Computed values

HSE06-D3(BJ)//r2SCAN+rVV10 gives the etch step (*Si)2(*SiF)SiF + ClF(g) → (*Si)2SiF2 + *SiClF (ClF breaking the Si-Si dimer bond) on Si(100)-(2×1), with one F on each dimer atom (1.18 nm² cell) (remark: its k-points omit Γ, so the gap may be too wide; the molecule's second half may instead land elsewhere or escape) a theoretical thin-slab band gap including surface states with the products adsorbed of 1.91 eV.
HSE06-D3(BJ)//r2SCAN+rVV10 predicts that the etch step (*NH)(*O)SiF2 + HF(g) → (*NH)SiF3 + *OH (HF breaking the Si-O back bond, with a neighbouring group of the surface as the proton's relay; once the site has reacted with 1 HF) on amorphous Si2N2O with 1.7 NH2, 3.4 OH and 3.4 NH per nm² (at the Si that starts bonded to F at 1.58, F at 1.60, O at 1.62 and N at 1.68 Å, whose 1.62 Å bond breaks, 1.18 nm² cell) (remark: one patch of a glass that a learned potential made; one site of one small amorphous model; the surface is metastable, as it has a lower form) has a theoretical HOMO–LUMO gap of the thin slab before the step, including surface states of 5.14 eV, a vacuum-aligned HOMO level of the starting slab of -6.16 eV and a LUMO level of the slab before the etch step (E_vac = 0) of -1.03 eV.
HSE06-D3(BJ)//r2SCAN+rVV10 predicts that a neutral Ca atom on Al's site in clean AlN(11-20) surface (1.07 nm² supercell) (remark: includes a rearrangement of the surface; its k-points omit Γ, so the gap may be too wide) has a theoretical gap of the thin slab with its surface states (with Ca in the fourth atomic layer) of 1.10 eV, a highest occupied level of the slab (with Ca in the fourth atomic layer, relative to vacuum) of -5.84 eV and a lowest unoccupied level of the slab (with Ca in the fourth atomic layer, relative to vacuum) of -4.74 eV.
HSE06-D3(BJ)//r2SCAN+rVV10 gives the etch step (*N)SiF3 + HCl(g) + NH3(g) → *NH + NH3(g) + SiClF3(g) (HCl breaking the last Si-N back bond, with NH3 as the proton's relay; once the site has reacted with 2 HF) on (0001)-oriented β-Si3N4 covered by NH2 and NH species at respective areal densities of 6.0 and 6.0 per nm² (1.50 nm² surface cell) a theoretical HOMO–LUMO gap of the thin slab before the step, including surface states of 4.48 eV, a vacuum-aligned HOMO level of the starting slab of -5.32 eV, a LUMO level of the slab before the etch step (E_vac = 0) of -0.84 eV, a theoretical HOMO–LUMO gap of the thin slab after the step (including surface states, any gaseous product removed) of 4.16 eV, a vacuum-aligned highest occupied level of the product slab, free of gaseous products of -4.89 eV and a position of the slab's lowest empty electronic level after the step and loss of any gaseous product (vacuum level set to zero) of -0.73 eV.
HSE06-D3(BJ)//r2SCAN+rVV10 predicts that the etch step *Ta + *OH + HBr(g) → *Ta-Br + H2O(g) (HBr turning OH into H2O) on OH-terminated amorphous Ta2O5 (4.7 OH nm⁻²) (initial Ta coordination: O at 1.86, O at 1.90, O at 1.93, O at 1.97, O at 2.16, O at 2.17 Å, lateral cell area 1.27 nm²) (remark: one patch of a glass that a learned potential made; the saddle covers only a later part of the step; the surface is metastable, as it has a lower form) has a theoretical energy gap E_g of the thin slab with its surface states at the transition state of 3.99 eV.
r2SCAN+rVV10 gives the etch step (*Ge)(*Si)(*SiCl)GeCl + H(g) → (*Si)(*SiCl)GeHCl + *Ge• (H• breaking the Ge-Ge back bond) on (2×1)-reconstructed Si0.5Ge0.5(100) surface with each dimer atom terminated by one chlorine atom (at a site with one Ge that starts bonded to Cl at 2.16, Si at 2.40, Si at 2.47 and Ge at 2.44 Å, whose 2.44 Å bond breaks, 1.22 nm² cell) (remark: its k-points omit Γ, so the gap may be too wide; one random arrangement of the alloy) a theoretical HOMO–LUMO gap of the thin slab before the step, including surface states of 1.48 eV and a theoretical thin-slab band gap including surface states with the products adsorbed of 0.59 eV.
HSE06-D3(BJ)//r2SCAN+rVV10 gives the reaction O-InMe2* + OH → O-InMe(OH)* + Me (ligand's substitution by a radical; following O-H* + InMe3 → O-InMe2* + CH4; the grafted In is bonded to one O and one OH of the surface) on α-cristobalite SiO2(101) surface with 4.9 single silanol groups/nm² (1.63 nm² supercell) a theoretical HOMO–LUMO gap of the thin slab before reaction (including surface states) of 5.89 eV, a vacuum-referenced highest occupied level of the unreacted slab of -7.14 eV, a vacuum-aligned lowest empty level of the slab before the surface reaction of -1.25 eV, a theoretical HOMO–LUMO gap of the thin slab after reaction (including surface states, any gaseous by-product removed) of 6.41 eV, a vacuum-aligned highest occupied eigenvalue of the slab in the final state without any gas-phase product of -7.97 eV and a slab ε_LUMO referenced to the vacuum level (after the step, any evolved gas removed) of -1.56 eV.
HSE06-D3(BJ)//r2SCAN+rVV10 gives the etch step (*Ge)2GeBr2 → the surface without it + GeBr2(g) (GeBr2 leaving; once the site has reacted with 1 HBr) on germanium (100) surface in the 2×1 reconstruction with one hydrogen atom at each end of every dimer (1.28 nm² surface cell) (remark: its k-points omit Γ, so the gap may be too wide) a theoretical HOMO–LUMO gap of the thin slab before the step, including surface states of 1.85 eV, a vacuum-aligned HOMO level of the starting slab of -5.41 eV, a LUMO level of the slab before the etch step (E_vac = 0) of -3.57 eV, a theoretical HOMO–LUMO gap of the thin slab after the step (including surface states, any gaseous product removed) of 0.73 eV, a vacuum-aligned highest occupied level of the product slab, free of gaseous products of -5.23 eV and a position of the slab's lowest empty electronic level after the step and loss of any gaseous product (vacuum level set to zero) of -4.50 eV.
HSE06-D3(BJ)//r2SCAN+rVV10 predicts that the etch step *AlCl2 + HCl(g) → *AlCl2-Cl + H (on 1 N), where Cl is shared with Al (HCl splitting its H-Cl bond; once the site has reacted with 2 HCl) on clean AlN(10-10) surface (0.93 nm² surface cell) (remark: the molecule first splits at other atoms; the reference surface relaxed to a lower form; the saddle covers only a later part of the step; the site starts with other ligands than the equation's) has a theoretical energy gap E_g of the thin slab with its surface states at the transition state of 3.47 eV.